Formula; System; Method; Remark; Result
amorphous Al0.73La0.27OxNy (N/(N+O) = 0.47); -; r2SCAN+rVV10; "a learned potential made the glass; this method failed its lab check; its conductivities tend to be low"; Allen-Feldman thermal conductivity (600 K) 1.09 W/(m K)
amorphous Al2O3; Re on Al's site, mean over sites; hybrid DFT (HSE06); "this method failed its lab check; a learned potential made the glass"; "transition level above valence band (+3/+2) 0.79 eV; transition level below conduction band (+3/+2) 4.68 eV; transition level above valence band (+2/+1) 1.85 eV; transition level below conduction band (+2/+1) 3.61 eV; transition level above valence band (+1/0) 3.54 eV; transition level below conduction band (+1/0) 1.92 eV"